Computed values

α-quartz silica (space group P3_221), complex formed by P replacing Si and N replacing O (P_Si–N_O), charge +1, spin 1/2, about C1 symmetry, nucleus: Si with 3 O at 1.60 Å and 1 N at 1.75 Å, 1.75 Å from the atom with the most spin; DD-PBE0 on HSE06 geometries (remark: the isotropic part lacks core polarization); ²⁹Si a_iso 35.9 MHz; anisotropic HF interaction constant b for ²⁹Si (defined by A∥ = a + 2b) -0.24 MHz
all-amorphous SiO2-on-InGaZnO4 stack, O vacancy with added N (charge +3; spin moment 2 μB; 0.2 Å into the amorphous InGaZnO4 from the interface; nearest its centre are N at 0.0 Å, O at 1.2 Å and In at 2.3 Å) in a stack; PBEsol on HSE06 geometries (remark: atoms' shifts narrowly missed their lab check; one small model of the interface; includes a wider rearrangement of the stack; atoms move off their sites); initial-state O 1s BE with the defect minus that without it, for one atom 1.2 Å from the defect center 2.81 eV; initial-state In 3d BE with the defect minus that without it, for one atom 2.3 Å from the defect center 0.78 eV; initial-state In 3d BE with the defect minus that without it, for one atom 2.4 Å from the defect center 0.69 eV; initial-state O 1s BE with the defect minus that without it, for one atom 2.8 Å from the defect center 0.52 eV; initial-state O 1s BE with the defect minus that without it, for one atom 3.0 Å from the defect center 0.81 eV; initial-state O 1s BE with the defect minus that without it, for one atom 3.1 Å from the defect center 0.70 eV
Al(dmap)(CH3)2 adsorbed on Al-terminated θ-CuAl2(001), dmap: 1-dimethylamino-2-propoxide; r2SCAN+rVV10//rev-vdW-DF2 (remark: the same calculation in rev-vdW-DF2 missed its lab check); binding energy to the surface (negative if bound) -1.79 eV; ΔE_f (vs. Al(s), CH4(g), H2O(g), NH3(g), H2(g)) 3.00 eV
a-Zn2SiO4, reaction Si-O + HF → Si-F + H-O of one molecule with one Si-O bond, at one 1.6 Å bond picked for a low transition state, with the attacked Si bonded to 4 O, and the leaving O to 1 Si and 1 Zn at an angle of 109° to the bond; r2SCAN+rVV10 (remark: this method missed its lab check on reaction energies; a learned potential made the glass; other bonds change too; the search is unsure in glasses with a metal); Δ_rG at 25 °C and gas partial pressures of 1 bar each -0.56 eV; Δ_rG at 400 °C and gas partial pressures of 1 bar each 0.03 eV; Δ_rG at 900 °C and gas partial pressures of 1 bar each 0.80 eV
amorphous ternary oxide containing indium and zinc in a mole ratio of 1 to 3, O atom (neighbours Zn at 1.97 Å (which has 4 O), Zn at 1.99 Å (4 O), Zn at 2.00 Å (4 O), Zn at 2.06 Å (4 O); 2.39 Å from the defect) at interstitial H (charge 0; as H on metal; nearest metals Zn at 1.7 Å, Zn at 2.0 Å, Zn at 2.0 Å, Zn at 2.7 Å and Zn at 3.1 Å); LAK on r2SCAN geometries (remark: a learned potential made the glass; the structure isn't a minimum in HSE06; this form is never the stable one in HSE06); atomic s spin population ρ_s in the PAW sphere 0.005 electrons; α minus β p-electron population in the atom's PAW sphere 0.077 electrons
amorphous ternary oxide containing gallium and zinc in a mole ratio of 1 to 1, Zn atom (bonded to 5 O; 3.05 Å from the defect) at an O vacancy holding one H (charge -1; as H on metal; the missing O was bonded to 2 Ga and 2 Zn; nearest metals Zn at 1.9 Å, Ga at 2.1 Å, Ga at 2.1 Å, Zn at 2.2 Å and Zn at 3.2 Å); r2SCAN (remark: not checked against measurements; a learned potential made the glass; metals trap two of the electrons, and in HSE06 such forms are almost never as stable as charge +1; without the cell's charged background, about 0.2 eV higher per unit of positive charge; with the core hole its sign may differ); initial-state Zn 1s core-level binding energy shift relative to the Zn average in the defect-free film 0.05 eV; initial-state contribution to the Zn 1s binding energy shift, referenced to the same atom with no defect present 0.10 eV
amorphous ternary oxide containing gallium and zinc in a mole ratio of 2 to 1, O atom (bonded to 2 Ga and 1 Zn at 1.83 to 2.07 Å), defect-free, quenched sample 1; r2SCAN with semicore states (remark: such values missed their lab check; a learned potential made the glass); ¹⁷O NMR quadrupolar coupling parameter C_Q 4.29 MHz
an O vacancy holding one H in amorphous InGaZnO4 of low density (4.75 g/cm³), mean over 3 sites with 3 In around the site, Fermi level at the conduction band minimum, against ½O2 and ½H2; HSE06 (remark: a learned potential made the glass; not checked against measurements); energy required to form the defect in charge state +1 3.20 eV
gaseous WO(OMe)⁻, triplet, anion of: methoxooxotungsten; ωB97X-D3(BJ) (remark: a ground state's spin is unsure); net atomic charge of tungsten in the Hirshfeld scheme -0.17 e; Hirshfeld partial charge on the terminal oxygen bound to the central tungsten -0.50 e; Hirshfeld fragment charge of CH3O -0.33 e; Hirshfeld ρ_s(W) 2.04; Hirshfeld spin population on the terminal O atom bonded to the central W -0.04; Hirshfeld spin on the OMe ligand 0.00
the gas-phase dissociative ionization e⁻ + IF6 → IF5⁺ + F + 2 e⁻; PBE0-D3(BJ)//ωB97X-D3(BJ) (remark: not checked against measurements); thermochemical reaction threshold ΔE(0 K) 13.64 eV
gas-phase dissociation ZnPh2 → ZnPh + Ph; B2GP-PLYP-D3(BJ)//ωB97X-D3(BJ) (remark: not checked against measurements); energy required to break the bond at T = 0 K 3.61 eV
the Al vacancy on Al/Cu-terminated C2/m CuAl(20-1), ideal cut, cell with β = 125°; r2SCAN (remark: not checked against measurements; a lower form of the defect may exist; another, rearranged cut of this plane is lower; this ideal face wouldn't be stable in equilibrium); E_f,eff (300 °C, stoichiometric bulk reference) 1.01 eV
Gd,F-codoped t-ZrO2 (P42/nmc) with 6.25% Gd on the cation sublattice and 3.12% F on the anion sublattice, stress-free, one quasi-random Zr30Gd2O62F2 cell; HSE06 on r2SCAN+rVV10 geometries (remark: not checked against measurements; 4f levels left out); E_HOMO − E_HOMO(polar Pca2_1 phase), anion-aligned -0.18 eV; CBO with respect to the polar Pca21 phase, aligned at the anions 0.01 eV
single Ta atom on free-standing pristine h-BN monolayer, where it lands; r2SCAN+rVV10 (remark: this method missed its lab check); out-of-plane distance from the centre plane of the sheet 2.29 Å
substitutional Ni at the Si site 2.1 Å below the Sc-terminated ScSi(010) surface, axes c < a < b; RPBE on rescaled rev-vdW-DF2 geometries (remark: the same calculation in rev-vdW-DF2 missed its lab check on pure metals); formation energy of substitutional Ni with respect to elemental solid Si and ferromagnetic bulk Ni 0.52 eV
oxidative-addition intermediate for Co(CO)3(g) + SiH2Cl2(g) → CoH(SiHCl2)(CO)3(g), doublet, with both the old and the new bonds, off the path; ωB97M-V//ωB97X-D3(BJ) (remark: not checked against measurements); enthalpy at 298 K with respect to the infinitely separated reactants -40.1 kJ mol⁻¹
the gas-phase reaction BiH3 + NH3 → BiH2(NH2) + H2; ωB97M-V//PBE0-D3(BJ) (remark: not checked against measurements); ΔH_298K for the reaction 47.1 kJ mol⁻¹; Gibbs free energy of reaction at 298 K and 1 bar 50 kJ mol⁻¹; Gibbs free energy of reaction at 500 K and 1 bar 50 kJ mol⁻¹; Gibbs free energy of reaction at 700 K and 1 bar 50 kJ mol⁻¹
gaseous NiCl2(NHMe2), name: dichloro(dimethylamine)nickel; ωB97M-V//ωB97X-D3(BJ) (remark: the singlet is spin-contaminated, so the true gap may differ much); ΔE(triplet → singlet) excluding zero-point energy 0.44 eV
a proton bound to O at the 180° domain wall on (110) in polar orthorhombic (Pca21) HfO2, with the tetragonal pattern reversed and the polar layers in register, charge +1, defect at (0.25, 0.75, 0.25) of the non-polar parent's cell, 3-fold O site, one defect per 73 Å² of wall; HSE06 on r2SCAN+rVV10 geometries (remark: not checked against measurements; uncorrected for its images' field, which can attract the wall); E_b to the domain wall (positive if attractive) 0.163 eV; magnitude of ΔE between the domains on either side of the wall 0.001 eV
gaseous CoHF⁺, triplet, cation of: fluorohydridocobalt; B2GP-PLYP-D3(BJ)//ωB97X-D3(BJ); electronic energy of the quintet relative to the triplet 0.12 eV
monoclinic zirconia, complex formed by the O vacancy and N replacing O (V_O–N_O), charge 0, spin 1/2, on the O site with 4 Zr at a mean 2.21 Å and the O site with 3 Zr at a mean 2.09 Å, about C1 symmetry, nucleus: Zr with 6 O at 2.08 to 2.28 Å and 1 N at 2.21 Å, 6.23 Å from the atom with the most spin; DD-PBE0 on HSE06 geometries (remark: not checked against measurements); C_Q(⁹¹Zr) -28.9 MHz
dipolar dissociation (DD) channel e⁻ + CH2=NH → H⁻ + [HCNH]⁺ + e⁻ (gas phase), parent molecule: methanimine; r2SCAN-D4//ωB97X-D3(BJ) (remark: not checked against measurements); thermochemical reaction threshold ΔE(0 K) 10.50 eV
Dy-doped wurtzite GaN with Dy on 33.3% of cation sites, stress-free, one quasi-random Ga32Dy16N48 cell, uniform polarization reversal through the layered hexagonal structure; PBEsol (remark: not checked against measurements); polarization switching barrier 238.6 meV per formula unit; energy difference between the reversed and initial states at fixed dopant positions 0.9 meV per formula unit; spontaneous polarization P_s (half the switched charge along c) 107.7 μC/cm2
zinc-blende ZnS (space group F-43m), vacancy of S next to a vacancy of S, in its lowest form at each charge; DD-r2SCAN (remark: not checked against measurements); lowest eigenvalue of the elastic dipole tensor in charge state 0 (positive for lattice expansion) -19.1 eV; intermediate principal elastic dipole component, charge 0 (sign convention: positive = expansive) -17.3 eV; P_1 in the 0 charge state (elastic dipole principal values ordered P_1 ≥ P_2 ≥ P_3, positive for dilatation of the crystal) -9.7 eV